Simulation summary

We ran the study of doping limits (r2SCAN, against HSE06's band edges) on AlY₃O₆ [Cmc2₁] and found that its n-type doping limit below the conduction-band bottom is 0.51 eV and its p-type doping limit above the valence-band top is 0.90 eV.